Relaxed structures from a DFT study of CF4 adsorbed on amorphous HfO2 with 6.7 F per nm²

They can include metastable forms and reference structures, such as a clean host or a free molecule. Learned potentials proposed many of the starting structures, and made any amorphous part.

A slab (CF12H6Hf28O55), relaxed in r2SCAN+rVV10 with the first 49 atoms held:
102
Lattice="11.0452 0 0 -0.3012 10.8186 0 0 0 30" pbc="T T F"
H 3.936 6.808 5
O 4.146 7.473 5.655
H 0.503 1.544 6.021
H 2.618 3.776 6.006
O 1.034 0.885 6.479
O 1.971 3.436 6.627
H 6.892 8.544 6.691
O 1.544 9.102 6.869
O 9.528 8.735 7.066
Hf 3.057 7.979 7.209
H 4.377 10.627 7.22
O 2.018 6.307 7.3
O 4.565 9.685 7.311
O 6.901 8.257 7.61
Hf -0.088 9.996 7.559
O 10.165 4.413 7.75
Hf 2.333 1.742 7.914
O 4.261 1.958 7.916
Hf 1.026 4.792 7.981
H 6.879 6.044 7.958
O 9.872 0.572 8.287
O 6.962 5.309 8.578
O 7.571 2.533 8.751
Hf 8.725 8.243 8.782
O 1.72 0.124 8.932
Hf 5.617 9.168 9.042
O 1.548 3.061 9.13
Hf 8.717 4.309 9.109
O 3.958 7.954 9.117
Hf 5.618 2.347 9.356
O 9.403 6.454 9.389
O 10.53 9.066 9.431
O 5.564 0.263 9.567
Hf 8.797 1.012 9.78
O 7.66 9.826 9.836
O 0.983 5.385 9.872
O 5.046 4.194 9.951
O 6.887 7.56 9.973
O 9.74 2.813 10.215
Hf 6.206 5.764 10.69
O 1.466 8.172 10.661
Hf 0.733 10.249 10.7
Hf -0.152 6.857 10.828
Hf 0.517 3.438 10.92
O 7.726 4.499 10.956
O 4.279 2.079 11.061
O 6.846 1.814 11.203
Hf 3.387 7.977 11.179
O 5.192 9.052 11.168
O 9.941 0.186 11.27
O 0.973 1.494 11.351
O 4.18 6.144 11.36
O 10.299 5.042 11.611
O 2.766 10.191 11.582
Hf 5.164 0.323 11.651
Hf 7.388 8.709 11.749
Hf 4.038 3.96 11.816
O 9.402 8.116 11.824
O 2.052 4.093 12.187
O 6.852 6.842 12.387
O 6.704 10.462 12.535
Hf 7.39 3.183 12.605
O 5.777 4.4 12.658
O 0.407 9.888 12.731
O 0.402 6.85 12.935
Hf 10.733 1.058 12.997
O -0.041 3.141 13.246
O 2.974 8.083 13.234
O 8.802 1.787 13.343
O 4.437 0.12 13.545
O 3.8 2.727 13.541
Hf 10.303 5.127 13.597
O 8.311 4.744 13.728
Hf 10.12 8.608 13.775
Hf 2.222 10.105 13.753
O 7.859 8.656 13.929
O 1.539 1.17 14.02
O 6.411 1.919 13.99
Hf 1.92 3.295 14.126
Hf 7.783 0.251 14.205
Hf 7.49 6.595 14.239
O 3.318 5.156 14.377
Hf 1.911 6.85 14.404
O 9.508 10.51 14.351
O 9.485 6.812 14.627
O 0.855 5.018 14.845
F 5.48 7.11 14.776
Hf 4.632 1.597 14.917
O 0.954 8.604 14.866
F 3.346 0.011 15.639
F 6.358 0.147 15.698
F 5.22 3.501 15.802
Hf 4.641 5.482 15.778
F 2.869 2.631 15.868
F 6.784 5.536 15.904
F 3.179 7.043 16.051
F 10.71 2.041 16.191
F 9.272 3.655 16.24
F 8.597 1.605 16.44
C 9.585 2.472 16.736
F 4.236 5.275 17.617
F 9.708 2.54 18.038

A slab (CF12H6Hf28O55), relaxed in r2SCAN+rVV10 with the first 49 atoms held:
102
Lattice="11.0452 0 0 -0.3012 10.8186 0 0 0 30" pbc="T T F"
H 3.936 6.808 5
O 4.146 7.473 5.655
H 0.503 1.544 6.021
H 2.618 3.776 6.006
O 1.034 0.885 6.479
O 1.971 3.436 6.627
H 6.892 8.544 6.691
O 1.544 9.102 6.869
O 9.528 8.735 7.066
Hf 3.057 7.979 7.209
H 4.377 10.627 7.22
O 2.018 6.307 7.3
O 4.565 9.685 7.311
O 6.901 8.257 7.61
Hf -0.088 9.996 7.559
O 10.165 4.413 7.75
Hf 2.333 1.742 7.914
O 4.261 1.958 7.916
Hf 1.026 4.792 7.981
H 6.879 6.044 7.958
O 9.872 0.572 8.287
O 6.962 5.309 8.578
O 7.571 2.533 8.751
Hf 8.725 8.243 8.782
O 1.72 0.124 8.932
Hf 5.617 9.168 9.042
O 1.548 3.061 9.13
Hf 8.717 4.309 9.109
O 3.958 7.954 9.117
Hf 5.618 2.347 9.356
O 9.403 6.454 9.389
O 10.53 9.066 9.431
O 5.564 0.263 9.567
Hf 8.797 1.012 9.78
O 7.66 9.826 9.836
O 0.983 5.385 9.872
O 5.046 4.194 9.951
O 6.887 7.56 9.973
O 9.74 2.813 10.215
Hf 6.206 5.764 10.69
O 1.466 8.172 10.661
Hf 0.733 10.249 10.7
Hf -0.152 6.857 10.828
Hf 0.517 3.438 10.92
O 7.726 4.499 10.956
O 4.279 2.079 11.061
O 6.846 1.814 11.203
Hf 3.387 7.977 11.179
O 5.192 9.052 11.168
O 9.941 0.186 11.27
O 0.973 1.494 11.351
O 4.18 6.144 11.36
O 10.299 5.042 11.611
O 2.766 10.191 11.582
Hf 5.164 0.323 11.651
Hf 7.388 8.709 11.749
Hf 4.038 3.96 11.816
O 9.402 8.116 11.824
O 2.052 4.093 12.187
O 6.852 6.842 12.387
O 6.705 10.462 12.535
Hf 7.39 3.183 12.605
O 5.777 4.4 12.658
O 0.407 9.888 12.731
O 0.402 6.85 12.935
Hf 10.733 1.058 12.997
O -0.041 3.141 13.246
O 2.974 8.083 13.234
O 8.802 1.787 13.343
O 4.437 0.12 13.545
O 3.8 2.727 13.541
Hf 10.303 5.126 13.597
O 8.311 4.744 13.729
Hf 10.12 8.608 13.776
Hf 2.222 10.105 13.752
O 7.859 8.656 13.929
O 1.54 1.17 14.019
O 6.412 1.919 13.99
Hf 1.92 3.295 14.125
Hf 7.784 0.251 14.205
Hf 7.49 6.595 14.239
O 3.318 5.156 14.377
Hf 1.911 6.849 14.404
O 9.508 10.51 14.351
O 9.485 6.812 14.627
O 0.855 5.018 14.845
F 5.48 7.111 14.776
Hf 4.632 1.597 14.917
O 0.954 8.603 14.866
F 3.346 0.011 15.639
F 6.357 0.147 15.697
F 5.22 3.501 15.802
Hf 4.641 5.482 15.778
F 2.869 2.631 15.868
F 6.784 5.535 15.904
F 3.179 7.043 16.051
F 10.716 2.037 16.196
F 9.27 3.645 16.241
F 8.604 1.592 16.444
C 9.588 2.464 16.74
F 4.237 5.276 17.618
F 9.708 2.535 18.041

A slab (CF12H6Hf28O55), relaxed in r2SCAN+rVV10 with the first 49 atoms held:
102
Lattice="11.0452 0 0 -0.3012 10.8186 0 0 0 30" pbc="T T F"
H 3.936 6.808 5
O 4.146 7.473 5.655
H 0.503 1.544 6.021
H 2.618 3.776 6.006
O 1.034 0.885 6.479
O 1.971 3.436 6.627
H 6.892 8.544 6.691
O 1.544 9.102 6.869
O 9.528 8.735 7.066
Hf 3.057 7.979 7.209
H 4.377 10.627 7.22
O 2.018 6.307 7.3
O 4.565 9.685 7.311
O 6.901 8.257 7.61
Hf -0.088 9.996 7.559
O 10.165 4.413 7.75
Hf 2.333 1.742 7.914
O 4.261 1.958 7.916
Hf 1.026 4.792 7.981
H 6.879 6.044 7.958
O 9.872 0.572 8.287
O 6.962 5.309 8.578
O 7.571 2.533 8.751
Hf 8.725 8.243 8.782
O 1.72 0.124 8.932
Hf 5.617 9.168 9.042
O 1.548 3.061 9.13
Hf 8.717 4.309 9.109
O 3.958 7.954 9.117
Hf 5.618 2.347 9.356
O 9.403 6.454 9.389
O 10.53 9.066 9.431
O 5.564 0.263 9.567
Hf 8.797 1.012 9.78
O 7.66 9.826 9.836
O 0.983 5.385 9.872
O 5.046 4.194 9.951
O 6.887 7.56 9.973
O 9.74 2.813 10.215
Hf 6.206 5.764 10.69
O 1.466 8.172 10.661
Hf 0.733 10.249 10.7
Hf -0.152 6.857 10.828
Hf 0.517 3.438 10.92
O 7.726 4.499 10.956
O 4.279 2.079 11.061
O 6.846 1.814 11.203
Hf 3.387 7.977 11.179
O 5.192 9.052 11.168
O 9.941 0.186 11.27
O 0.973 1.494 11.351
O 4.18 6.144 11.36
O 10.299 5.042 11.611
O 2.766 10.191 11.582
Hf 5.164 0.323 11.651
Hf 7.388 8.709 11.749
Hf 4.038 3.96 11.816
O 9.402 8.116 11.824
O 2.052 4.094 12.187
O 6.852 6.842 12.387
O 6.704 10.462 12.535
Hf 7.39 3.183 12.605
O 5.777 4.4 12.659
O 0.407 9.888 12.731
O 0.402 6.85 12.935
Hf 10.733 1.058 12.997
O -0.041 3.141 13.246
O 2.974 8.083 13.234
O 8.802 1.787 13.343
O 4.437 0.12 13.545
O 3.8 2.727 13.541
Hf 10.303 5.127 13.597
O 8.311 4.744 13.728
Hf 10.12 8.608 13.776
Hf 2.222 10.105 13.753
O 7.859 8.656 13.929
O 1.539 1.17 14.02
O 6.411 1.919 13.99
Hf 1.92 3.295 14.125
Hf 7.783 0.251 14.205
Hf 7.49 6.595 14.239
O 3.318 5.156 14.377
Hf 1.91 6.849 14.405
O 9.508 10.51 14.351
O 9.485 6.812 14.627
O 0.855 5.018 14.845
F 5.48 7.111 14.776
Hf 4.632 1.597 14.917
O 0.954 8.603 14.866
F 3.346 0.011 15.639
F 6.357 0.146 15.697
F 5.22 3.501 15.802
Hf 4.641 5.482 15.778
F 2.868 2.631 15.868
F 6.784 5.536 15.905
F 3.179 7.043 16.051
F 10.711 2.038 16.192
F 9.268 3.648 16.242
F 8.6 1.596 16.443
C 9.585 2.466 16.738
F 4.237 5.276 17.617
F 9.708 2.535 18.04

A slab (CF12H6Hf28O55), relaxed in r2SCAN+rVV10 with the first 49 atoms held:
102
Lattice="11.0452 0 0 -0.3012 10.8186 0 0 0 30" pbc="T T F"
H 3.936 6.808 5
O 4.146 7.473 5.655
H 0.503 1.544 6.021
H 2.618 3.776 6.006
O 1.034 0.885 6.479
O 1.971 3.436 6.627
H 6.892 8.544 6.691
O 1.544 9.102 6.869
O 9.528 8.735 7.066
Hf 3.057 7.979 7.209
H 4.377 10.627 7.22
O 2.018 6.307 7.3
O 4.565 9.685 7.311
O 6.901 8.257 7.61
Hf -0.088 9.996 7.559
O 10.165 4.413 7.75
Hf 2.333 1.742 7.914
O 4.261 1.958 7.916
Hf 1.026 4.792 7.981
H 6.879 6.044 7.958
O 9.872 0.572 8.287
O 6.962 5.309 8.578
O 7.571 2.533 8.751
Hf 8.725 8.243 8.782
O 1.72 0.124 8.932
Hf 5.617 9.168 9.042
O 1.548 3.061 9.13
Hf 8.717 4.309 9.109
O 3.958 7.954 9.117
Hf 5.618 2.347 9.356
O 9.403 6.454 9.389
O 10.53 9.066 9.431
O 5.564 0.263 9.567
Hf 8.797 1.012 9.78
O 7.66 9.826 9.836
O 0.983 5.385 9.872
O 5.046 4.194 9.951
O 6.887 7.56 9.973
O 9.74 2.813 10.215
Hf 6.206 5.764 10.69
O 1.466 8.172 10.661
Hf 0.733 10.249 10.7
Hf -0.152 6.857 10.828
Hf 0.517 3.438 10.92
O 7.726 4.499 10.956
O 4.279 2.079 11.061
O 6.846 1.814 11.203
Hf 3.387 7.977 11.179
O 5.192 9.052 11.168
O 9.944 0.184 11.266
O 0.976 1.492 11.349
O 4.184 6.146 11.362
O 10.294 5.044 11.607
O 2.766 10.189 11.581
Hf 5.164 0.323 11.65
Hf 4.04 3.959 11.817
O 9.401 8.119 11.823
Hf 7.387 8.709 11.75
O 2.055 4.096 12.184
O 6.862 6.838 12.389
O 6.702 10.46 12.537
Hf 7.391 3.181 12.607
O 5.779 4.401 12.661
O 0.407 9.889 12.73
O 0.402 6.851 12.933
Hf 10.73 1.06 12.99
O -0.04 3.142 13.224
O 2.973 8.085 13.235
O 8.797 1.778 13.335
O 4.432 0.124 13.543
O 3.799 2.727 13.541
Hf 10.303 5.125 13.592
O 8.317 4.729 13.753
Hf 10.12 8.609 13.774
Hf 2.22 10.105 13.752
O 7.858 8.656 13.934
O 1.529 1.172 14.026
O 6.413 1.919 13.994
Hf 1.918 3.293 14.121
Hf 7.781 0.25 14.208
Hf 7.491 6.593 14.243
O 9.51 10.512 14.349
O 3.316 5.159 14.377
Hf 1.909 6.849 14.403
O 9.485 6.812 14.621
O 0.852 5.014 14.838
F 5.479 7.11 14.771
Hf 4.631 1.596 14.919
O 0.952 8.604 14.866
F 3.341 0.011 15.639
F 6.331 0.145 15.688
F 5.214 3.503 15.801
Hf 4.638 5.484 15.778
F 2.863 2.63 15.867
F 6.78 5.541 15.91
F 10.437 2.422 16.013
F 3.177 7.046 16.049
F 8.668 1.274 16.521
C 9.9 1.644 16.946
F 10.633 0.579 17.129
F 4.229 5.278 17.617
F 9.762 2.319 18.061
